| compound | symmetry | case | functional | remark | result |
|---|---|---|---|---|---|
| ordered Ta<sub>0.75</sub>Nb<sub>0.25</sub>Co<sub>2</sub> | P-4m2 | Zr atom occupying a Ta lattice site (ZrTa) (next to 12 Co and 4 Ta), 1 of 6 replaced | r2SCAN+rVV10 | - | density of states within about 0.4 eV of the Fermi level 0.996 states/eV per atom; spin polarisation near the Fermi level 1.30 %; net spin moment of the cell 23.84 μB; largest spin moment on one atom 1.497 μB |
| Sr<sub>2</sub>SnS<sub>3</sub> | C2/c | (001) face, 11.9-Å-thick slab | hybrid DFT (HSE06) | - | ionization energy 3.87 eV |
| AgGa<sub>3</sub>Al | P6<sub>3</sub>mc | neutral Ga vacancy (VGa) (next to 3 Al and 9 Ga), cell size N<sub>atoms</sub> = 40 | TM | - | density of states within about 0.4 eV of the Fermi level 0.355 states/eV per atom |
| Fe<sub>3</sub>Co<sub>4</sub>NiB<sub>4</sub> | Cmm2 | neutral Fe-on-Co antisite defect (FeCo) (next to 4 B, 3 Co, 5 Fe and 3 Ni), 36-site supercell, all Δμ = 0 relative to the elemental phases | r2SCAN+rVV10 | - | formation energy -0.06 eV |
| CaSn<sub>2</sub>Bi<sub>2</sub> | R-3m | (10-11) face, 7.7-Å-thick slab | DFT (PBEsol) | doubtful | density of states within about 0.2 eV of the Fermi level 0.457 states/eV per atom |
| CaHg2 | P6/mmm | neutral Ca vacancy, 36-atom cell | DFT (r2SCAN) | - | mean outward shift of the defect site's first shell of neighbours -0.045 Å; largest shift of a host atom 0.121 Å |
| Ag8Al | I4/mmm | - | PET-OMAD-S (machine-learned potential) | - | bulk modulus 114 GPa |
| K<sub>2</sub>CaSnO<sub>4</sub> | P2/m | neutral Sn vacancy (VSn), 32-site supercell, all Δμ = 0 relative to the elemental phases | hybrid DFT (HSE06) | doubtful: it includes the strain energy of another functional's geometry | formation energy 10.53 eV |
| zinc metavanadate (ZnV<sub>2</sub>O<sub>6</sub>) | Amm2 | neutral O vacancy (Vac<sub>O</sub>) (2-fold site), cell size N<sub>atoms</sub> = 36 | optPBE-vdW | - | net spin moment of the cell 1.993 μB; largest spin moment on one atom 0.891 μB |
| CsRbK<sub>2</sub>Pt<sub>2</sub>Te<sub>4</sub> | C2 | - | TPSS | doubtful | electron effective mass 0.45 electron masses |
| TaSi<sub>2</sub>C<sub>3</sub> | Cmc2<sub>1</sub> | (110) face, 14.7-Å-thick slab | hybrid DFT (HSE06) | - | work function 3.36 eV |
| RhCu<sub>4</sub>Ag<sub>4</sub> | I4/mmm | - | DFT (LDA) | doubtful: it includes the strain energy of another functional's geometry | formation energy 0.17 eV per atom |